Task: estimate the DFT-PBEsol result for Sc2PCl3 [P4/mmm] (+3% uniaxial strain along [110], other dimensions held).
Answer: ⟨d_NN⟩ 2.518 Å, shortest Cl nearest-neighbour distance 2.468 Å and maximum first-shell bond length around chlorine 2.616 Å

Q: What does MEAM (force field) give for CoNi [Fd-3m]?
A: The energy difference ΔE with respect to the R-3m ordered configuration is 0.151 meV atom⁻¹.

Q: What does rVV10 give for SnGeBi4S8 [C2/m]?
A: The heat of formation is -0.49 eV atom⁻¹.

Q: What does DFT-PBEsol give for VNbO4 [Pmma] (remark: doubtful: it includes the strain energy of another functional's geometry)?
A: The heat of formation is -2.37 eV atom⁻¹.